Calculated properties

Compound; Space group; System; Functional; Remark; E_vac − E_F [eV]
Zr4RhGa; #97; (100) slab, 6.6-Å-thick slab; DFT-LDA; -; 3.3
BaYIn2; #123; (110) slab, 13.8-Å-thick slab; DFT-LDA; -; 3.3
MgPt2Si2; #12; (010) slab, 6.8-Å-thick slab; EV93; -; 4.1
LiSbS; #11; (010) slab, 10.9-Å-thick slab; HSE06 hybrid DFT; -; 4.3
Ta2WGe6; #21; (001) slab, 13.4-Å-thick slab; SCAN+rVV10; -; 4.4
NbRh; #51; (100) slab, 13.6-Å-thick slab; r2SCAN meta-GGA; -; 4.2
CuAuSn; I4/mmm; (100) surface, 4.1 Å film; HSE06 hybrid DFT; -; 4.3
Co2Pd2Ni3; #160; (11-20) slab, 5.1-Å-thick slab; r2SCAN meta-GGA; -; 4.5
RhPd2In6; #164; (11-20) slab, 8.9-Å-thick slab; DFT (PBEsol); -; 4.3
CaIrPtSi2; #129; (100) slab, 8.2-Å-thick slab; HSE06 hybrid DFT; -; 4.2
SrZnSi; #194; (11-20) slab, 6.4-Å-thick slab; r²SCAN+D3(BJ); -; 3.7
Sc3RuAg2; -; film with its surfaces parallel to the (110) planes, ~9 Å thick, indexed on the ordered crystal's axes, outermost Ag replaced by Mg; HSE06 hybrid DFT; -; 4.1
PtAuAg2; #25; (110) slab, 6.9-Å-thick slab; vdW-DF-cx; doubtful: the k-mesh, or the interpolation on it, may be too coarse; 5.0
LaZn2GaAl; -; film with its surfaces parallel to the (100) planes, approximately 10 Å in thickness, {100}-oriented in the parent tetragonal frame, indium in place of the outermost aluminum; DFT (PBEsol); -; 4.0
Fe2Al; #164; (0001) slab, 5.1-Å-thick slab; DFT (PBEsol); -; 4.5
NbNi3; #194; (0001) slab, 8.5-Å-thick slab; TASK; -; 4.5
FeNbGe2; #129; (100) slab, 3.6-Å-thick slab; HSE06 hybrid DFT; doubtful; 4.2
Ti2Cr; #139; (101) slab, 11.6-Å-thick slab; DFT (PBEsol); -; 3.5
Cu2Sn3; -; film with its surfaces parallel to the (0001) planes, approximately 8 Å thick, with Au on the outermost Cu sites; DFT (PBEsol); -; 4.4
ScZr5N6; C2/m; (010) surface, 4.8 Å film; HSE06 hybrid DFT; -; 2.8
ZrCoSi; #62; (001) slab, 10.6-Å-thick slab; SG4; -; 3.3
CrIr2; #189; (10-10) slab, 12.4-Å-thick slab; TM; -; 5.0
Nb2CuZn3; #194; (10-10) slab, 8.7-Å-thick slab; BEEF-vdW; -; 4.0
ScAu3; #59; (100) slab, 4.8-Å-thick slab; TASK; -; 4.0